{"compound": "CdZn4Se4Te", "space_group": "Imm2", "system": "at 2 GPa", "method": "DFT (PBEsol)", "volume [Å³/atom]": 23.7}
{"compound": "Pb4Al4Sc3Y", "space_group": "Cm, #8", "method": "DFT (r2SCAN)", "theoretical band gap [eV]": 0.00}
{"compound": "SnNiScLi", "space_group": "F-43m, #216", "method": "DFT (PBEsol)", "elastic constant C44 [GPa]": 87.46, "Poisson's ratio (Hill average)": 0.214, "longitudinal speed of sound in a polycrystal [km/s]": 5.591, "transverse speed of sound in a polycrystal [km/s]": 3.372, "elastic Debye temperature [K]": 447.9}
{"compound": "CuLa3Ge3", "space_group": "Imm2, #44", "system": "(001) in-plane biaxial strain of -2%", "method": "DFT (r2SCAN)", "lowest optical phonon at the zone centre (negative if imaginary) [cm⁻¹]": 56.19}
{"compound": "L10 MnIr", "space_group": "P4/mmm, #123", "system": "uniaxial ε_[001] = +2.25%, ε_⊥ = 0", "method": "DFT (r2SCAN)", "net magnetic moment [μB/atom]": 0.00}
{"compound": "GaNi2Co", "space_group": "P4/mmm, #123", "system": "uniaxially strained by -2% along [001]", "method": "hybrid DFT (HSE06)", "remark": "doubtful", "volume [Å³/atom]": 11.7}
{"compound": "TiGeO4", "space_group": "Cmmm, #65", "system": "pressure: 10 GPa", "method": "DFT (PBEsol)", "remark": "without LO-TO splitting", "highest zone-center phonon frequency [cm-1]": 849}
{"compound": "BaAg4Sb2", "space_group": "R-3m", "system": "on the lattice of SrAg4Sb2", "method": "DFT (PBEsol)", "remark": "without LO-TO splitting", "highest zone-center phonon frequency [cm-1]": 157}
{"compound": "Sn2GeSi", "space_group": "Pmm2", "method": "DFT (PBEsol)", "density of states within about 0.2 eV of the Fermi level [states/eV per atom]": 0.070, "shear modulus (Hill average) [GPa]": 31.39, "Young's modulus (Hill average) [GPa]": 79.27, "Poisson's ratio (Hill average)": 0.263, "Vickers hardness (empirical estimate) [GPa]": 4.740, "longitudinal speed of sound in a polycrystal [km/s]": 4.384}
{"compound": "W5Mo3", "space_group": "C2, #5", "method": "DFT (PBEsol)", "remark": "without LO-TO splitting", "highest zone-center phonon frequency [cm-1]": 268}
{"compound": "MgSnF6 (magnesium hexafluorostannate)", "space_group": "C2/m, #12", "method": "hybrid DFT (HSE06)", "theoretical smallest direct gap [eV]": 7.634}
{"compound": "P2S", "space_group": "P21/m", "method": "r2SCAN+D3(BJ)", "formation energy [eV/atom]": -0.09, "observed": "P4S2 (phase not stated): formation enthalpy -104 kJ/mol (298 K)"}
{"compound": "Nb5Mo3", "space_group": "P4/mmm", "system": "at 6 GPa", "method": "PET-OMat-S (machine-learned potential)", "lowest optical phonon at the zone centre (negative if imaginary) [cm⁻¹]": 53.28}
{"compound": "In2NP", "space_group": "P3m1, #156", "method": "PET-OMAD-S (machine-learned potential)", "lowest optical phonon at the zone centre (negative if imaginary) [cm⁻¹]": 30.06}
{"compound": "GaLuTe3", "space_group": "Cmc21, #36", "method": "PET-MAD-S 1.6+D3(BJ) (machine-learned potential)", "volume [Å³/atom]": 32.6}
{"compound": "ScFrSe2", "space_group": "R-3m, #166", "method": "MS0", "mean electron effective mass [m_e]": 0.55}
{"compound": "CsLi2AsBr6", "space_group": "R-3", "method": "PET-OMat-S (machine-learned potential)", "lowest optical phonon at the zone centre (negative if imaginary) [cm⁻¹]": 28.94}
{"compound": "AuScCa2O6", "space_group": "Fm-3m, #225", "method": "hybrid DFT (HSE06)", "remark": "doubtful", "mean electron effective mass [m_e]": 0.52}
{"compound": "TiV3O6", "space_group": "R3", "method": "r2SCAN+rVV10", "net magnetic moment [μB/atom]": 0.70}
{"compound": "RuTiSr2O6", "space_group": "Fm-3m, #225", "method": "SCAN", "remark": "doubtful: it includes the strain energy of another functional's geometry", "formation energy [eV/atom]": -2.85}
{"compound": "K3H2F", "space_group": "Immm, #71", "system": "pressure: 4.5 GPa", "method": "r2SCAN+D3(BJ)", "volume [Å³/atom]": 17.5}
{"compound": "SnPb2CaTe4", "space_group": "P2/m, #10", "system": "uniaxial ε_[001] = +2.4%, ε_⊥ = 0", "method": "hybrid DFT (HSE06)", "theoretical band gap [eV]": 0.91}
{"compound": "CaSr2SbCl3", "space_group": "P4/mmm, #123", "method": "DFT (PBEsol)", "bulk modulus [GPa]": 31}
{"compound": "SnAg3", "space_group": "Pmm2, #25", "method": "DFT (PBEsol)", "phonon-limited resistivity at 300 K [μΩ cm]": 7.9, "observed": "SnAg3 (Cu3Ti type (oP8), Pmmn): resistivity 12.5 μΩ cm"}
{"compound": "KRbS5", "space_group": "Cm, #8", "system": "at the lattice parameters of RbKSe5", "method": "DFT (PBEsol)", "remark": "without LO-TO splitting", "highest zone-center phonon frequency [cm-1]": 488}
{"compound": "pyrochlore V2Lu2O7", "space_group": "Fd-3m, #227", "system": "pressure: 9 GPa", "method": "DFT (PBEsol)", "remark": "without LO-TO splitting", "highest zone-center phonon frequency [cm-1]": 696}
{"compound": "CuLu3O6", "space_group": "P-1, #2", "system": "uniaxial ε_[100] = +3%, ε_⊥ = 0", "method": "DD-r2SCANH+SOC", "theoretical smallest direct gap [eV]": 2.743}
{"compound": "ZnFe2Y3", "space_group": "P4/mmm, #123", "method": "DFT (r2SCAN)", "theoretical band gap [eV]": 0.00}
{"compound": "Al2PdSe4", "space_group": "I-42m, #121", "method": "rMS-RPBEl", "formation energy [eV/atom]": -0.50}
{"compound": "Sn4Se5", "space_group": "I4/m, #87", "method": "hybrid DFT (HSE06)", "density of states within about 0.2 eV of the Fermi level [states/eV per atom]": 0.404, "shear modulus (Hill average) [GPa]": 17.09, "Young's modulus (Hill average) [GPa]": 45.37, "elastic constant C11 [GPa]": 78.24, "elastic constant C12 [GPa]": 28.31, "elastic constant C13 [GPa]": 24.72}
{"compound": "ZnHgCdBeS4", "space_group": "Pm, #6", "method": "DFT (r2SCAN)", "transverse speed of sound in a polycrystal [km/s]": 2.289, "elastic Debye temperature [K]": 277.6}
{"compound": "Zn2Hg3Te5", "space_group": "I-4m2", "method": "SevenNet-l3i5 (machine-learned potential)", "lowest optical phonon at the zone centre (negative if imaginary) [cm⁻¹]": 19.98}